Calculated properties

Within HSE06, a vacancy of Ga next to a vacancy of O in beta-Ga2O3 (C2/m) (in its lowest form at each charge) (remark: not checked against measurements) is found to have a relaxation volume in charge state 0 of -3.6 Å3.